When interstitial H (charge +1; 1.2 Å into the amorphous Al2O3 from the interface; nearest its centre are H at 0.0 Å, O at 1.0 Å and O at 2.2 Å) in a stack of amorphous Al2O3 on amorphous In3GaZn2O8 is calculated with PBEsol on HSE06 geometries (remark: atoms' shifts narrowly missed their lab check; one small model of the interface; includes a wider rearrangement of the stack), the defect-induced O 1s core-level binding-energy shift without final-state effects, for an individual atom 1.0 Å from the defect centre is 1.26 eV, the defect-induced O 1s core-level binding-energy shift without final-state effects, for an individual atom 2.2 Å from the defect centre is 0.26 eV, the defect-induced Al 2p core-level binding-energy shift without final-state effects, for an individual atom 2.4 Å from the defect centre is 0.16 eV, the defect-induced O 1s core-level binding-energy shift without final-state effects, for an individual atom 2.5 Å from the defect centre is -0.28 eV, the defect-induced O 1s core-level binding-energy shift without final-state effects, for an individual atom 2.7 Å from the defect centre is 0.22 eV and the defect-induced In 3d core-level binding-energy shift without final-state effects, for an individual atom 2.7 Å from the defect centre is 0.23 eV.